Computed values

## Ga3P3H2 (R3m, No. 160)
r2SCAN+D3(BJ) results
hole mass (harmonic mean over directions): 0.333 m_e

## WMoS4 (tungsten molybdenum sulfide) (C2/m, No. 12), freestanding sheet, 1 layer thick
PBE results
electron affinity: 4.1 eV

## Pb2ZrTaO6 (lead zirconium tantalum oxide) (P4/mmm, No. 123), substitutional nitrogen on the oxygen site (next to 2 Ta), N doping level: 4.17%
PBEsol results
density of states within about 0.4 eV of the Fermi level: 0.335 states/eV per atom

## In2GaAlSb4 (indium gallium aluminum antimonide) (Pm, No. 6)
PBE results
theoretical band gap: 0.0 eV

## cubic BAs (F-43m, No. 216), (110) slab, film thickness 13.5 Å
PBE results
surface energy: 1.5 J/m2

## IrTe2 (iridium telluride) (C2/m, No. 12), substitutional aluminum on the iridium site, 25% Al doping, +0.75% biaxial strain in the (11-20) plane
r2SCAN+rVV10 results
density of states within about 0.4 eV of the Fermi level: 0.483 states/eV per atom

## zinc-blende CdS, (110) slab, film thickness 4.2 Å
PBE results
mean distance to the nearest neighbour: 2.473 Å
distance between the film's outermost nuclei: 2.427 Å
shortest distance between two atoms: 2.473 Å

## tetragonal HfO2, (100) slab, film thickness 5.3 Å
r2SCAN results
ionization energy: 4.9 eV

## RuNiCu3 (I4mm), (110) surface, 5.3 Å film
PBEsol results
work function: 4.9 eV

## CdZnO2 (cadmium zinc oxide) (P-4m2, No. 115)
r2SCAN results
theoretical band gap: 0.3 eV

## rock-salt CdO, (001) slab, film thickness 14.1 Å
r2SCAN results
surface energy: 0.8 J/m2
experimental value: CdO (Fm-3m): mean surface energy 0.5 J/m² (rough surface enthalpy from heat of dissolution of powder, heat of solution calorimetry)

## MgZnF4 (P-421m), (100) surface, 9.5 Å film
HSE06@PBE results
electron affinity: 4.0 eV

## HfSn3S7Se (P3m1, No. 156)
PBE results
theoretical widest gap near the Fermi level: 0.632 eV
theoretical gap between filled and empty levels: 0.632 eV

## TaNb2N3 (tantalum niobium nitride) (P-6m2, No. 187)
RPBE results
density of states within about 0.4 eV of the Fermi level: 0.103 states/eV per atom

## Y2BiO2 (I4/mmm), (100) surface, 7.8 Å film
r2SCAN results
density of states within about 0.2 eV of the Fermi level: 0.217 states/eV per atom

## cubic ZrOS
r2SCAN results
longitudinal speed of sound in a polycrystal: 6.685 km/s
transverse speed of sound in a polycrystal: 3.440 km/s
elastic Debye temperature: 458.8 K

## WMoSe4 (tungsten molybdenum selenide) (P-6m2, No. 187), substitutional phosphorus on the selenium site (next to 3 Mo), -1.6% biaxial strain in the (0001) plane, 1/16 doping
PBE+D3(BJ) results
lattice constant a: 3.227 Å
lattice constant c: 12.63 Å
mean distance from the doped site to its 3 nearest neighbours: 2.395 Å
change in volume per atom: -1.621 %

## Sn2Si4CGe5 (P1, No. 1), neutral germanium self-interstitial, 24 atoms per supercell, pure elements as reference
r2SCAN results
formation energy: 3.2 eV

## Na2CuF4 (sodium copper fluoride) (P2_1/c, No. 14), (010) slab, film thickness 9.2 Å
MACE-MPA-0 (machine-learned potential) results
surface energy: 0.5 J/m2

## B2NP (R3m, No. 160), (11-20) slab, film thickness 5.8 Å
HSE06 results
electron affinity: 3.9 eV

## W3MoB8 (tungsten molybdenum boride) (P3m1, No. 156), neutral nitrogen in an interstitial position, calculated in a cell of 48 atoms
PBE results
density of states within about 0.4 eV of the Fermi level: 0.270 states/eV per atom

## Ge (Ia-3, No. 206), (110) slab, H-passivated thin film, t = 10.0 Å
PBE results
work function: 4.3 eV

## InGaAs2 (indium gallium arsenide) (Cm, No. 8), (010) slab, film thickness 8.3 Å
PBEsol results
electron affinity: 4.0 eV

## Mg2Mn2N (magnesium manganese nitride) (Cmmm, No. 65), substitutional copper on the manganese site (12-fold site), 1 of 12 replaced
PBEsol results
density of states within about 0.4 eV of the Fermi level: 0.618 states/eV per atom
spin polarisation near the Fermi level: -6.11 %
net spin moment of the cell: 3.858 μB
largest spin moment on one atom: 3.842 μB

## SnGeSSe3 (Pm, No. 6)
PET-MAD-S 1.6+D3(BJ) (machine-learned potential) results
lowest optical phonon at the zone centre (negative if imaginary): 77.95 cm⁻¹

## C, boron at a substitutional site in a sheet, 1 of 32 replaced
LDA results
remark: doubtful
net spin moment of the cell: 0.348 μB
largest spin moment on one atom: 0.009 μB

## Li3PS2Se2 (P-42_1m, No. 113), neutral lithium-on-selenium antisite defect, calculated in a cell of 32 atoms
PBE+D3 results
remark: doubtful
net spin moment of the cell: 0.000 μB
largest spin moment on one atom: 0.000 μB

## rock-salt VC (Fm-3m), neutral H interstitial, 32-atom cell, C-rich
revTPSS results
remark: doubtful: it includes the strain energy of another functional's geometry
formation energy: 2.0 eV

## ScSbSeTe2 (R3m), sheet, 2 layers
r2SCAN+rVV10 results
remark: doubtful
work function: 3.3 eV

## Ga5PAs4 (Cm, No. 8), neutral phosphorus-on-gallium antisite defect (site 5 of 5), 30 atoms per supercell, pure elements as reference
SevenNet-l3i5 (machine-learned potential) results
formation energy: 1.7 eV

## MgGeN2 (P3m1), (11-20) surface, 4.9 Å film
r2SCAN+D3(BJ) results
surface energy: 1.7 J/m2

## Cu2Sb, (001) film, about 12 Å thick, with As for the outermost Sb
PBE results
work function: 4.5 eV